Calculated properties

(101)-oriented α-cristobalite SiO₂ with surface concentrations of 2.4 × 10¹⁴ OSi(CH3)3/cm² and 2.4 × 10¹⁴ OH/cm², C atom (in C3H6O2; bonded to 2 O and C, and to C of the surface) of reacted EtCOOH (turned into C4H9O2 (with CH3 from the slab, on Si)), areal coverage of 0.61 per square nanometer; r2SCAN on r2SCAN+rVV10 geometries (remark: one of several forms of this termination; other products may be lower); Bader atomic charge q(C) in the electronic ground state 1.03 e; final-state Bader charge of C, including the core-hole charge -0.05 e; core-hole-induced increase in the adsorbate's Bader electron count (overestimates CT) 0.63
O-precovered Ru(0001) (0.25 ML, hcp sites, 2×2), C atom (bonded to 3 H and C; one of 2 alike) of intact adsorbed AlMe2(OiPr), areal coverage of 0.99 per square nanometer; r2SCAN on r2SCAN+rVV10 geometries; Bader atomic charge q(C) in the electronic ground state 0.04 e; final-state Bader charge of C, including the core-hole charge -1.08 e; core-hole-induced increase in the adsorbate's Bader electron count (overestimates CT) 0.29